Computed values

monoclinic HfO2 (P21/c), interstitial Ti, charge +4
functional: DFT-r2SCAN
remark: such values missed their lab check
O 1s EB(defective) − EB(pristine) in the initial-state picture for an atom 4.4 Å from the defect centre: 1.23 eV

bare Mo(110) surface, reaction MoOF4 → MoOF3* + F* at a full inhibitor layer of bis(dimethylamino)dimethylsilane (bound by SiMe2(NMe2)2 → SiC6H17N2* + ½ H2; 2.0 per nm²), A = 1.54 nm² per cell
functional: rev-vdW-DF2//r²SCAN+rVV10
remark: not checked against measurements; its electronic state is in doubt; the inhibitors move aside, over an unknown barrier
transition-state energy relative to the separated reactants: -3.07 eV
activation energy from the adsorbed state: 0.26 eV

InGaZnO₄ (space group R3m) doped with 3.1×10²¹ cm⁻³ Tl on 25% of the Ga sites, Ga and Zn ordered into separate layers, periodic impurities in the neutral charge state, lattice vectors from r2SCAN before doping, SOC off
functional: HSE06 on r²SCAN geometries
remark: not checked against measurements
host-core-aligned shift of the valence band maximum (VBM) with doping: 0.026 eV
band-unfolding weight of the VBM state: 93 %
VBM weight on Tl: 0.3 %
doping-induced conduction band edge shift (aligned at the host cores): -0.341 eV
fraction of spectral weight preserved at the conduction band edge: 96 %
Tl character of the CBM: 14 %

the reaction CH2N* → CH2* + N* on Si-terminated tetragonal WSi2(112)
functional: RPBE//rev-vdW-DF2
remark: not checked against measurements; the surface itself rearranges
reaction energy with each species adsorbed separately: -0.40 eV